Formula & Space group & Case & Method & Remark & Result \\
\hline
Li6HgCl8 & Fm-3m & - & PBE & - & density 3.022 g/cm³; mean distance to the nearest neighbour 2.627 Å; lattice constant a 10.49 Å; mean distance from the Hg site to its 6 nearest neighbours 2.672 Å \\
Al₃O₉Sc₂Y & Cmmm & - & SevenNet-l3i5 (machine-learned potential) & - & formation energy -2.96 eV/atom \\
SnF₄ (tin tetrafluoride) & I4/mmm & -0.8% biaxial strain in the (001) plane & PBEsol & - & theoretical band gap 3.24 eV \\
S₇SeVW₃ & P3m1 & - & r2SCAN+rVV10 & - & net magnetic moment 0.08 μB/atom \\
AgAl₄Ni₂Ru & P4/mmm & - & PET-OMat-S (machine-learned potential) & - & bulk modulus 150 GPa \\
ReSe₈TaW₂ & Pmm2 & - & PBE+D3(BJ) & - & density of states within about 0.4 eV of the Fermi level 0.378 states/eV per atom; spin polarisation near the Fermi level 4.13 % \\
HfN₂Zr & P-3m1 & on the lattice of HfMoN2 & r2SCAN & - & mean distance from the Zr site to its 6 nearest neighbours 2.286 Å \\
AsBaMg₂P & P4mm & - & PBE & - & elastic constant C44 -2.49 GPa \\
BaSrTi₂O₆ (BST 50/50) & Pm & +2.4% biaxial strain in the (100) plane & rVV10 & - & hole mass (harmonic mean over directions) 1.242 m_e \\
Li2RhAl & F-43m & +3.6% uniaxial strain along [110] & r2SCAN & - & density of states within about 0.2 eV of the Fermi level 0.320 states/eV per atom; mean Fermi velocity 7.996 10⁵ m/s; uniaxial stress, positive in tension 4.388 GPa \\
O₄RbTbV & Pbcm & - & PBE+U & - & lattice constant a 12.99 Å; lattice constant b 5.623 Å; lattice constant c 5.545 Å \\
O₆PbSrTi₂ & Fm-3m & +0.75% uniaxial strain along [111] & PBE & doubtful & hole mass (harmonic mean over directions) 1.420 m_e \\